Simulation summary

r²SCAN+rVV10 gives lone manganese atom on a free-standing one-layer 1H-MoTe2 membrane with one vacant Te column (two Te atoms missing) (at the saddle point for penetration through the sheet) a deformation energy of the sheet of 2.35 eV.
r²SCAN+rVV10 predicts that single W atom on freestanding h-BN monolayer with a 21.8° tilt grain boundary of pentagon-heptagon (5-7) pairs containing N-N bonds (at the saddle point for penetration through the sheet) (remark: the highest hop lies on one face, not in the crossing) has a deformation energy of the sheet of 1.55 eV.
r²SCAN+rVV10 gives single W atom on suspended single-layer 1T-HfS2 with one V_S in the top face (at the saddle point for penetration through the sheet) a deformation energy of the sheet of 4.23 eV.
r²SCAN+rVV10 predicts that one Ga atom on free-standing pristine monolayer GaSe (at the transition state for passing through) has a deformation energy of the sheet of 3.82 eV.
r²SCAN+rVV10 gives one Mo atom on defect-free freestanding single-layer 1T-HfSe2 (at the saddle point for penetration through the sheet) a deformation energy of the sheet of 4.19 eV.
r²SCAN+rVV10 gives Rh single atom on pristine GaS monolayer, free-standing (at the saddle point for penetration through the sheet) a deformation energy of the sheet of 2.42 eV.
r²SCAN+rVV10 gives single Ni atom on freestanding 1H-WS2 monolayer with one S vacancy in the top S layer (at the saddle point for penetration through the sheet) a deformation energy of the sheet of 3.52 eV.
r²SCAN+rVV10 predicts that single Co atom on freestanding 1H-WS2 monolayer with one S vacancy in the top S layer (at the saddle point for penetration through the sheet) has a deformation energy of the sheet of 3.63 eV.
r²SCAN+rVV10 gives single Ag atom on free-standing ML 1H-MoSe2 with a pair of nearest-neighbour vacant Se columns (at the saddle point for penetration through the sheet) a deformation energy of the sheet of 0.40 eV.
r²SCAN+rVV10 gives single K atom on freestanding monolayer h-BN with a tetravacancy (one B and its three nearest neighbours missing) (at the saddle point for penetration through the sheet) a deformation energy of the sheet of 0.80 eV.
rev-vdW-DF2 predicts that one Ag atom on free-standing monolayer 1H-TaS2 with O in place of one S of the upper face (at the transition state for passing through) has a deformation energy of the sheet of 3.94 eV.
r²SCAN+rVV10 gives one Li atom on free-standing monolayer 1H-WS2 with a vacancy of one W and three of its S neighbours (cut from the upper face) (at the transition state for passing through) a deformation energy of the sheet of 0.69 eV.
r²SCAN+rVV10 predicts that Ca single atom on pristine InSe monolayer, free-standing (at the saddle point for penetration through the sheet) has a deformation energy of the sheet of 2.42 eV.
r²SCAN+rVV10 predicts that Mo single atom on freestanding graphene with a one-hexagon pore whose 6 edge atoms are singly passivated by F (at the saddle point for penetration through the sheet) (remark: the highest hop lies on one face, not in the crossing) has a deformation energy of the sheet of 2.38 eV.
r²SCAN+rVV10 predicts that single Bi atom on suspended single-layer 1T-SnS2 with one V_S in the top face (at the saddle point for penetration through the sheet) has a deformation energy of the sheet of 2.62 eV.
r²SCAN+rVV10 predicts that single Ir atom on free-standing monolayer 1H-MoTe2 with one Te of the top layer substituted by O (at the saddle point for penetration through the sheet) has a deformation energy of the sheet of 1.96 eV.